First-principles data

- SiO2(101) (α-cristobalite, single SiOH: 4.9 nm⁻²), F atom (in ClF2; bonded to Cl; F-Cl 1.77 Å) of reacted ClF3 (split into ClF2HO (with OH from the slab, with no bond to the surface) and F (on Si)), surface coverage 0.61 nm⁻²: PBEsol ΔSCF on r²SCAN+rVV10 geometries (remark: its lab check passed, but had no case like this; other products may be lower) core-level F 1s binding energy (from the vacuum level of the adsorbate-free surface, calibrated to one measured line) 689.87 eV
- InGaZnO4 (P2/m), Zn on Ga's site next to interstitial H, Ga and Zn ordered in rows, charge +1, spin 1/2, about C1 symmetry, nucleus: O with 1 Zn at 1.97 Å and 3 In at 2.17 to 2.19 Å, 2.88 Å from the atom with the most spin: PBEsol on HSE06 geometries isotropic ¹⁷O hyperfine coupling a -4.55 MHz, axial ¹⁷O hyperfine coupling b (A∥ = a + 2b) -11.1 MHz, quadrupole coupling eQVzz/h of ¹⁷O -1.24 MHz, net spin on the atom (in its Voronoi cell) 0.068 electrons